{"compound": "HfNbC", "space_group": "Pmn21", "system": "dilute In solute", "method": "r²SCAN", "heat of solution of In on Hf's site [eV]": 2.68, "heat of solution of In on Hf's site at saturation [eV]": 3.46, "change of volume by one atom of In on Hf's site [Å³]": -0.6, "binding energy of In on Hf's site with a vacancy [eV]": 1.51}